First-principles data

r2SCAN on HSE06 geometries gives O on C's site next to Sn on C's site in C (space group Fd-3m) (charge -1, spin 1/2, about C1 symmetry, nucleus: C with 4 C at 1.48 to 1.56 Å, 1.48 Å from the atom with the most spin) (remark: in a test radical the isotropic part was over 25% off the all-electron value) a carbon-13 contact hyperfine coupling of -23.9 MHz and a dipolar ¹³C hyperfine coupling constant T (A∥ = a_iso + 2T) of 1.75 MHz.
rev-vdW-DF2 gives F* on Al/Co-terminated CoAl(110) (F coverage 10.3 atoms/nm² (7 per cell), most weakly bound adatom at its most stable site, the rest staying adsorbed) (remark: magnetic, but relaxed without spin; metastable, as a structure with another adatom moved lies lower) a vibrational wavenumber of F in the frozen host (lowest of its three modes) of 170 1/cm, a ν_mid(F) (middle of 3 modes, fixed host) of 253 1/cm and a largest of the three fluorine vibration frequencies in the rigid-lattice approximation of 464 1/cm.
r2SCAN on HSE06 geometries gives the complex formed by a La substitutional on Zr and a vacancy on the O sublattice in HZO (space group Pc) (polar orthorhombic phase, Hf and Zr in alternate (001) planes, charge 0, spin 1/2, on the O site with 1 Hf and 2 Zr at a mean 2.11 Å, about C1 symmetry, nucleus: Zr with 6 O at 2.02 to 2.24 Å, 3.58 Å from the atom with the most spin) (remark: the isotropic part lacks core polarization; in a test radical the isotropic part was over 25% off the all-electron value) a ⁹¹Zr anisotropic hyperfine coupling constant b (A∥ = a + 2b) of -11.1 MHz.
rev-vdW-DF2 predicts that the dissociation of adsorbed CH₃CH₂I into CH₂CH₂I* and H* on Ru(0001) bearing 1.3 2,4-dimethylpentadienyl per nm² (1.59 nm² cell, dmpd: 2,4-dimethylpentadienyl) (remark: this method missed its lab check on clean surfaces' barriers; the saddle is mainly another motion than the bond's breaking; a reactant or product has no intact minimum; the clean surface's cell may differ in width; the clean surface's value is doubtful; further bonds break past the saddle) has a TS energy shift, covered minus clean surface, gas-referenced of 0.21 eV.